First-principles data

PET-MAD-S 1.6 (machine-learned potential) gives orthorhombic CaSrCl<sub>4</sub> in Cmmm, no. 65 an E<sub>form</sub> of -2.78 eV atom⁻¹.
vdW-DF3-opt1 predicts that tetragonal AuCa<sub>2</sub>Sb in P4/mmm, no. 123 has a calculated band gap of 0.00 eV.
GAM predicts that V3Mo2 in Fmmm has a calculated band gap of 0.00 eV.
TPSS gives tetragonal Al<sub>3</sub>PtCo<sub>2</sub> in P4/mmm, no. 123 a density of states N(E) averaged over approximately E<sub>F</sub> ± 0.2 eV of 0.307 states/eV per atom.